Computed values

Compound  System  Method  Remark  Initial-state chemical shift of the O 1s binding energy from its mean in the defect-free film [eV]  Initial-state O 1s core-level shift (CLS) from the same atom's binding energy in the pristine structure [eV]
amorphous InGaZnO4 quenched at 3 K/ps  O atom (bonded to 1 Ga and 2 Zn; to 1 In, 1 Ga and 2 Zn without the defect; 3.30 Å from the defect) at an O vacancy (charge +2; the missing O was bonded to 2 In, 1 Ga and 1 Zn; nearest metals In at 2.3 Å, Zn at 2.4 Å, In at 2.4 Å, Ga at 2.7 Å and Zn at 3.2 Å)  r2SCAN meta-GGA  not checked against measurements; a learned potential made the glass; without the cell's charged background, about 0.2 eV higher per unit of positive charge; with the core hole its sign may differ  -0.15  -0.13